NaLiAgF₆ (space group P-31c) / WC (remark: doubtful: it includes the strain energy of another functional's geometry) / formation energy: -1.7 eV/atom
Y₅Ti₃N₈ (space group I4/mmm), ordering with C2/m symmetry, 58% of pairs unlike / SevenNet-0 (machine-learned potential) / formation energy: -1.6 eV/atom
WTiSn₂Se₈ (space group C2/m) / DFT-HSE06 (remark: doubtful: it includes the strain energy of another functional's geometry) / formation energy: -0.5 eV/atom
WRh₃ (space group P6₃/mmc) / WC (remark: doubtful: it includes the strain energy of another functional's geometry) / formation energy: -0.3 eV/atom
LiRhSi₂O₆ (space group R3) / DFT-PBEsol / formation energy: -2.1 eV/atom
Rb₂ZrClBr₅ (space group I4mm) / PET-OMAD-S (machine-learned potential) / formation energy: -1.8 eV/atom
TiNi₆Ge (space group P4/mmm) / DFT-HSE06 / formation energy: -0.3 eV/atom
Na₃Ga (space group P4/mmm) / DFT (LDA) / formation energy: 0.0 eV/atom
Ti4MoCo3 (space group P4/mmm) / DFT-r2SCAN / formation energy: -0.2 eV/atom
TiNb2Sn (space group P42/mmc) / DFT (LDA) (remark: doubtful: it includes the strain energy of another functional's geometry) / formation energy: -0.2 eV/atom
Pd₉NiSn₂ (space group P4/mmm) / PET-OMat-S (machine-learned potential) / formation energy: -0.3 eV/atom
K2HgSnSe4 (space group I-42m) / DFT-PBEsol / formation energy: -0.7 eV/atom
Zr6TiV3Ag2 (space group Cmmm) / DFT-r2SCAN (remark: doubtful) / formation energy: 0.0 eV/atom
Nb3TeBr7 (space group P3m1) / DFT (LDA) (remark: doubtful: it includes the strain energy of another functional's geometry) / formation energy: -1.2 eV/atom
TaNiAgAl (space group F-43m) / DFT-HSE06 / formation energy: 0.1 eV/atom
CsNbCl3 (space group P63/mmc) / DFT-PBEsol / formation energy: -1.5 eV/atom